According to transition-state theory on r²SCAN+rVV10, one H2 molecule in bridged organosilica glass (SiCOH) with 25% CH2 and 75% O bridges (simulated as Si32C16O48H32) (at one cell's bottleneck, in a ring of 8 Si, 2 C and 6 O atoms, centred 2.17 Å from the nearest atom of the undisturbed glass, closest contact H to H 2.06 Å) (remark: not checked against measurements; the glass is a bond-switching model; uncertain by an order of magnitude or more; a real film may be far more permeable) has a common logarithm of that cell's permeation coefficient in mol/(m s Pa) for a dilute gas at 25 °C of -20.1, a common logarithm of that cell's permeation coefficient in mol/(m s Pa) for a dilute gas at 200 °C of -17.5 and a common logarithm of that cell's permeation coefficient in mol/(m s Pa) for a dilute gas at 400 °C of -16.2.
At the PBEsol ΔSCF on r²SCAN+rVV10 geometries level, a C atom (bonded to 3 H and C; C-C 1.52 Å; one of 8 alike) of intact adsorbed Ta(NtBu)(NEt2)3 on bare α-Al2O3(0001) (coverage 0.73 per nm²) (remark: not checked against measurements; partly dissociated, with a bond stretched by over 18%) shows a core-level C 1s binding-energy shift (relative to C bonded to 3 H and C in gaseous Ta(NtBu)(NEt2)3, a mean over 8 such atoms) of -0.18 eV.
According to PBEsol on HSE06 geometries, a Rh_{Ga} center in monoclinic Ga2O3 (charge +2, spin 1, on the Ga site with 6 O at a mean 2.00 Å, about Cs symmetry, nucleus: Ga with 4 O at 1.81 to 1.91 Å, 3.38 Å from the atom with the most spin, mean of 2 alike) has a ⁶⁹Ga quadrupole coupling constant of 29.2 MHz and a spin density integrated over the atom's Voronoi cell of 0.003 electrons.
According to HSE06 ΔSCF on r²SCAN+rVV10 geometries, a surface Hf atom (bonded to 6 O, and to Cl of the adsorbate; 2.0 Å below the adsorbate-free surface's top heavy atom; one of 3 alike) beside the adsorbed product of the step O-H* + WCl5 → O-WCl4* + HCl on monoclinic HfO2(-111) hydroxylated to 2.3 bridged and 2.3 terminal OH groups/nm² (surface concentration Γ = 0.76 nm⁻²) (remark: its lab check passed, but had no case like this; the product may have lower forms; less sure for a transition metal in a compound) has a Hf 4f7/2 core-level shift with respect to the substrate line of 0.32 eV.
At the DFT (LDA) level, SnS-structured monolayer SnSe (at +2% strain along the armchair axis with the other axis held, in a form that is relaxed from a start with the two planes slid opposite ways, and the metals close together between the chalcogens, on the polar form's lattice) (remark: not checked against measurements) shows a ΔE vs. the polar structure of 303.35 meV per 4-atom cell.
According to ωB97M-V//ωB97X-D3(BJ), the oxidative addition CoCl2(g) + H2O(g) → CoH(OH)Cl2(g) has a Eckart tunneling factor at the highest transition state (100 °C, doublet path) of 1.6, a Eckart tunneling factor at the highest transition state (200 °C, doublet path) of 1.3, a Eckart tunneling factor at the highest transition state (300 °C, doublet path) of 1.2 and a Eckart tunneling factor at the highest transition state (400 °C, doublet path) of 1.2.
According to PBEsol on HSE06 geometries, an O vacancy (charge 0; 5.3 Å into the amorphous Al2O3 from the interface at the C face (000-1) of 4H-SiC; nearest its centre are Al at 1.3 Å, Al at 1.9 Å and O at 2.3 Å) in a stack of heterostructure of Al2O3 on 4H-SiC with (0001) substrate orientation (remark: atoms' shifts narrowly missed their lab check; one small model of the interface) has an initial-state shift in the 2p binding energy of one aluminum atom caused by the defect centered 1.3 Å away of -0.27 eV, an initial-state shift in the 2p binding energy of one aluminum atom caused by the defect centered 1.9 Å away of -0.84 eV, an initial-state shift in the 1s binding energy of one oxygen atom caused by the defect centered 2.3 Å away of 0.33 eV, an initial-state shift in the 1s binding energy of one oxygen atom caused by the defect centered 2.6 Å away of 0.04 eV, an initial-state shift in the 2p binding energy of one aluminum atom caused by the defect centered 2.6 Å away of -0.19 eV and a defect-induced chemical shift of the oxygen 1s binding energy (initial state, one atom, 3rd highest value among 3 environments at 2.7 Å from the defect centre) of -0.23 eV.
At the rev-vdW-DF2 level, MoCp2Cl2 adsorbed on Mo(110) precovered with 24.0 B per nm² (1.75 nm² cell) (remark: this method missed its lab check on clean surfaces; an adsorbed state may be short-lived; it may split as it lands; the search may have missed a lower arrangement of the layer; the clean surface was searched harder than the layer; it binds differently on the clean surface) shows an adsorption energy difference from the bare surface (positive if weaker) of 1.26 eV.
At the r²SCAN+rVV10 level, a wurtzite AlN(0001) thin-film capacitor with its top and bottom Pt(111) electrodes shorted together (8 cation planes thick, fcc Pt strained to fit the film, single domain, with 1/3 O added for each outermost cation at its top interface, at the bottom electrode) (remark: this method missed its lab check; an electrode reconstructed; an interface reacted; includes any change in the interface's bonding) shows an n-type SBH difference between polarization states (away from minus toward the electrode) of -0.02 eV and an effective interfacial screening length of -0.001 Å.
At the DFT-PBEsol level, a 6-atom antimony nucleus on the clean RuAl(110) surface (most favorable adsorption geometry found, cluster unreacted with the surface) (remark: the same calculation in r2SCAN+rVV10 missed its lab check) shows a cluster binding energy per atom vs. separated adatoms on the surface (positive = bound) of 0.06 eV, a detachment energy of one atom to an isolated adatom of 0.10 eV, a per-atom atomization energy of the supported cluster, to free atoms and the bare surface of 4.66 eV, an energy to split into supported clusters of 4 and 2 atoms of 0.09 eV and an energy to split into supported clusters of 3 and 3 atoms of 0.25 eV.
According to HSE06 ΔSCF on r²SCAN+rVV10 geometries, a Cl atom (in Cl3Si; bonded to Si; one of 3 alike) of reacted SiCl4 (split into Cl3Si (on O) and Cl (with no bond to the surface)) on amorphous Ta2O5 with 4.7 OH groups/nm² (surface concentration Γ = 0.79 nm⁻²) (remark: its lab check passed, but had no case like this; one small patch, and a learned potential made the glass; the surface is metastable, as it has a lower form; other products may be lower) has a BE(Cl 2p3/2) relative to E_vac of the surface prior to adsorption (single-line experimental calibration) of 204.28 eV.
At the ωB97X-D3(BJ) level, an intermediate of the gas-phase ligand exchange Ni(acac)2 + Al(CH3)2Cl → Ni(acac)Cl + Al(acac)(CH3)2 (triplet, with both the old and the new bonds; acac: acetylacetonate) shows a d(Al–O) for the bond formed by the reaction of 1.88 Å and a bond order (Mayer) of the Al–O bond formed on going from reactants to products of 0.55.